1. Sc/F co-substituted anatase TiO2 with 1 Sc on the Ti sublattice and 1 F on the O sublattice per 16 f.u., lowest arrangement found, stress-free, space group Pmm2, the ideal anatase cell's axes a ≤ b: PBEsol on r2SCAN+rVV10 geometries (remark: not checked against measurements) site-averaged aa component of the O Born effective charge tensor -3.08 e, average Born effective charge of O along the b axis -3.28 e, site-averaged BEC of O along c -2.82 e, site-averaged aa component of the F Born effective charge tensor -3.12 e, average Born effective charge of F along the b axis -0.81 e, site-averaged BEC of F along c -1.25 e
2. perovskite CaTiO3 supercell of 8 formula units with 1 Ti replaced by Ga and another 1 by Nb, lowest arrangement found, stress-free, space group P1, pseudocubic axes a ≤ b ≤ c: PBEsol on r2SCAN+rVV10 geometries (remark: not checked against measurements) site-averaged aa component of the O Born effective charge tensor -2.97 e, average Born effective charge of O along the b axis -2.98 e, site-averaged BEC of O along c -2.96 e
3. perovskite SrTiO3 supercell of 4 formula units with 1 Ti replaced by Mg and another 2 by Ta, lowest arrangement found, stress-free, space group P-1, pseudocubic axes a ≤ b ≤ c: PBEsol on r2SCAN+rVV10 geometries (remark: not checked against measurements; its symmetry isn't settled) site-averaged aa component of the O Born effective charge tensor -2.77 e, average Born effective charge of O along the b axis -2.76 e, site-averaged BEC of O along c -2.83 e
4. TiO2 in the rutile structure with Ga on 2 of the Ti sites and 1 O site left vacant in 8 formula units, lowest arrangement found, (001) film at +2% biaxial strain, space group P1, the ideal rutile cell's axes a ≤ b: PBEsol on r2SCAN+rVV10 geometries (remark: not checked against measurements) site-averaged aa component of the O Born effective charge tensor -2.60 e, average Born effective charge of O along the b axis -2.67 e, site-averaged BEC of O along c -3.16 e
5. AgNbO3 perovskite, stress-free, space group P21/c, pseudocubic axes a ≤ b ≤ c: PBEsol on r2SCAN+rVV10 geometries (remark: not checked against measurements) site-averaged aa component of the O Born effective charge tensor -3.29 e, average Born effective charge of O along the b axis -3.29 e, site-averaged BEC of O along c -3.08 e
6. periodic (110) heterostructure of rutile-structured TiO2 and HfO2, 2 and 2 cation planes in turn, stress-free, space group P-1, the ideal rutile cell's axes a ≤ b: PBEsol on r2SCAN+rVV10 geometries (remark: not checked against measurements) site-averaged aa component of the O Born effective charge tensor -2.70 e, average Born effective charge of O along the b axis -2.69 e, site-averaged BEC of O along c -3.24 e
7. CaTiO3 perovskite, (001) film at -1% biaxial strain, space group Pm, pseudocubic axes a ≤ b: PBEsol on r2SCAN+rVV10 geometries (remark: not checked against measurements) site-averaged aa component of the O Born effective charge tensor -3.14 e, average Born effective charge of O along the b axis -3.14 e, site-averaged BEC of O along c -3.06 e
8. Al-substituted rutile TiO2 with interstitial lithium (8-f.u. supercell, 2 Al_Ti, 2 Li_i), lowest arrangement found, stress-free, space group C2, the ideal rutile cell's axes a ≤ b: PBEsol on r2SCAN+rVV10 geometries (remark: not checked against measurements) site-averaged aa component of the O Born effective charge tensor -2.38 e, average Born effective charge of O along the b axis -2.48 e, site-averaged BEC of O along c -3.02 e, site-averaged aa component of the Li Born effective charge tensor 1.03 e, average Born effective charge of Li along the b axis 1.06 e, site-averaged BEC of Li along c 1.15 e
9. perovskite SrTiO3 supercell of 8 formula units with 1 Ti replaced by Ga and another 1 by Nb, lowest arrangement found, stress-free, space group P1, pseudocubic axes a ≤ b ≤ c: PBEsol on r2SCAN+rVV10 geometries (remark: not checked against measurements) site-averaged aa component of the O Born effective charge tensor -3.05 e, average Born effective charge of O along the b axis -3.05 e, site-averaged BEC of O along c -3.10 e
10. perovskite-type SrTiO3 in which lanthanum replaces 1 of the strontium atoms and aluminum replaces 1 of the titanium atoms in 4 formula units, lowest arrangement found, (001) film clamped to the lattice of SrVO3, space group P2, pseudocubic axes a ≤ b: PBEsol on r2SCAN+rVV10 geometries (remark: not checked against measurements; for one orientation of the dopants) site-averaged aa component of the O Born effective charge tensor -2.91 e, average Born effective charge of O along the b axis -2.99 e, site-averaged BEC of O along c -2.93 e
11. Sc-substituted rutile TiO2 with interstitial lithium (8-f.u. supercell, 2 Sc_Ti, 2 Li_i), lowest arrangement found, stress-free, space group C2, the ideal rutile cell's axes a ≤ b: PBEsol on r2SCAN+rVV10 geometries (remark: not checked against measurements) site-averaged aa component of the O Born effective charge tensor -2.61 e, average Born effective charge of O along the b axis -2.74 e, site-averaged BEC of O along c -3.15 e, site-averaged aa component of the Li Born effective charge tensor 1.09 e, average Born effective charge of Li along the b axis 1.09 e, site-averaged BEC of Li along c 0.94 e
12. anatase TiO2 with 4 Ga for Ti and 2 O vacancies in 8 formula units, lowest arrangement found, stress-free, space group P1, the ideal anatase cell's axes a ≤ b: PBEsol on r2SCAN+rVV10 geometries (remark: not checked against measurements; the anatase cell is probably only metastable; the anatase cell is partly reconstructed) site-averaged aa component of the O Born effective charge tensor -2.28 e, average Born effective charge of O along the b axis -2.40 e, site-averaged BEC of O along c -2.55 e
13. BaZrO3 perovskite, (110) film at -2% biaxial strain, space group Imma, pseudocubic axes a ≤ b: PBEsol on r2SCAN+rVV10 geometries (remark: not checked against measurements) site-averaged aa component of the O Born effective charge tensor -2.94 e, average Born effective charge of O along the b axis -2.94 e, site-averaged BEC of O along c -2.97 e
14. (Be + F)-doped rutile TiO2 (8-f.u. cell, 1 Ti replaced with Be, 2 O replaced with F), lowest arrangement found, stress-free, space group Cm, the ideal rutile cell's axes a ≤ b: PBEsol on r2SCAN+rVV10 geometries (remark: not checked against measurements) site-averaged aa component of the O Born effective charge tensor -2.73 e, average Born effective charge of O along the b axis -2.64 e, site-averaged BEC of O along c -3.48 e, site-averaged aa component of the F Born effective charge tensor -1.88 e, average Born effective charge of F along the b axis -1.94 e, site-averaged BEC of F along c -1.45 e
15. perovskite SrTiO3 supercell of 8 formula units with 1 Ti replaced by Sc and another 1 by Ta, lowest arrangement found, stress-free, space group P1, pseudocubic axes a ≤ b ≤ c: PBEsol on r2SCAN+rVV10 geometries (remark: not checked against measurements; functionals give different space groups) site-averaged aa component of the O Born effective charge tensor -3.09 e, average Born effective charge of O along the b axis -3.09 e, site-averaged BEC of O along c -2.96 e
16. RP Sr4Ti3O10, (001) film at +0.5% biaxial strain, space group I4/mmm, the ideal Ruddlesden-Popper cell's axes a ≤ b: PBEsol on r2SCAN+rVV10 geometries (remark: not checked against measurements) site-averaged aa component of the O Born effective charge tensor -3.11 e, average Born effective charge of O along the b axis -3.11 e, site-averaged BEC of O along c -2.94 e
17. rutile cell of 8 TiO2 formula units in which 4 Ga and 4 Ta occupy Ti sites, lowest arrangement found, stress-free, space group P-421m, the ideal rutile cell's axes a ≤ b: PBEsol on r2SCAN+rVV10 geometries (remark: not checked against measurements) site-averaged aa component of the O Born effective charge tensor -2.61 e, average Born effective charge of O along the b axis -2.61 e, site-averaged BEC of O along c -2.80 e
18. Sc/Cl co-substituted anatase TiO2 with 1 Sc on the Ti sublattice and 1 Cl on the O sublattice per 8 f.u., lowest arrangement found, stress-free, space group P1, the ideal anatase cell's axes a ≤ b: PBEsol on r2SCAN+rVV10 geometries (remark: not checked against measurements; functionals give different space groups) site-averaged aa component of the O Born effective charge tensor -3.14 e, average Born effective charge of O along the b axis -2.85 e, site-averaged BEC of O along c -2.83 e, site-averaged aa component of the Cl Born effective charge tensor -0.35 e, average Born effective charge of Cl along the b axis -2.14 e, site-averaged BEC of Cl along c -0.94 e
19. anatase cell of 16 TiO2 units with magnesium replacing 1 of the titanium atoms and 2 H in the interstices, lowest arrangement found, stress-free, space group P1, the ideal anatase cell's axes a ≤ b: PBEsol on r2SCAN+rVV10 geometries (remark: not checked against measurements) site-averaged aa component of the O Born effective charge tensor -3.08 e, average Born effective charge of O along the b axis -3.09 e, site-averaged BEC of O along c -2.66 e, site-averaged aa component of the H Born effective charge tensor 0.57 e, average Born effective charge of H along the b axis 0.73 e, site-averaged BEC of H along c 0.44 e
20. anatase TiO2/SiO2 (001) superlattice, 1 and 1 cation planes in turn, stress-free, space group I-4m2, the ideal anatase cell's axes a ≤ b: PBEsol on r2SCAN+rVV10 geometries (remark: not checked against measurements) site-averaged aa component of the O Born effective charge tensor -2.38 e, average Born effective charge of O along the b axis -2.38 e, site-averaged BEC of O along c -2.21 e
21. GdScO3 perovskite, (001) film at -1% biaxial strain, space group P21/m, pseudocubic axes a ≤ b: PBEsol on r2SCAN+rVV10 geometries (remark: not checked against measurements) site-averaged aa component of the O Born effective charge tensor -2.72 e, average Born effective charge of O along the b axis -2.49 e, site-averaged BEC of O along c -2.70 e
22. SrSnO3 perovskite, (110) film at +2% biaxial strain, space group Pnma, pseudocubic axes a ≤ b: PBEsol on r2SCAN+rVV10 geometries (remark: not checked against measurements) site-averaged aa component of the O Born effective charge tensor -2.27 e, average Born effective charge of O along the b axis -2.27 e, site-averaged BEC of O along c -2.30 e
23. rutile TiO2 with 1 Al for Ti and 1 F for O in 16 formula units, lowest arrangement found, stress-free, space group Cm, the ideal rutile cell's axes a ≤ b: PBEsol on r2SCAN+rVV10 geometries (remark: not checked against measurements) site-averaged aa component of the O Born effective charge tensor -2.96 e, average Born effective charge of O along the b axis -2.96 e, site-averaged BEC of O along c -3.64 e, site-averaged aa component of the F Born effective charge tensor -1.66 e, average Born effective charge of F along the b axis -1.66 e, site-averaged BEC of F along c -1.67 e
24. anatase TiO2 with 1 Sn for Ti in 8 formula units, (001) film at 0% biaxial strain, space group P-42m, the ideal anatase cell's axes a ≤ b: PBEsol on r2SCAN+rVV10 geometries (remark: not checked against measurements) site-averaged aa component of the O Born effective charge tensor -3.07 e, average Born effective charge of O along the b axis -3.07 e, site-averaged BEC of O along c -2.71 e